DFT results

SrCu2O4 (space group I4_1/a, #88) (+2.4% shear deformation between [110] and [001]) was studied in DFT (PBEsol), where its energy relative to the unstrained cell equals 0.999 meV/atom and its shear stress equals 1.112 GPa.
Co7Ni5 (space group Pmm2, #25) (+2% uniaxial deformation along [001]) was studied in MACE-MPA-0 (machine-learned potential), where its energy relative to the unstrained cell equals 2.782 meV/atom and its uniaxial stress, positive in tension equals 4.160 GPa.
Within r2SCAN meta-GGA, IrRhSi2 (space group P21/m) (+1% biaxial strain in the (010) plane) is found to have an energy relative to the unstrained cell of 2.836 meV/atom and a mean in-plane stress, positive in tension of 3.345 GPa.
Sr4Li3AgTe4F4 (space group I-42m, #121) (-3% uniaxial deformation along [110]) was studied in r2SCAN meta-GGA, where its energy relative to the unstrained cell equals 4.962 meV/atom and its uniaxial stress, positive in tension equals -2.299 GPa.